formula  symmetry  theory  theoretical maximum gap around the Fermi energy [eV]  theoretical HOMO-LUMO energy gap ΔEHL [eV]
TaV3O10  P-4m2  GW (G₀W₀@HSE06)  3.241  3.241
In₅GaN₆  P2, #3  HSE06  0.794  0.794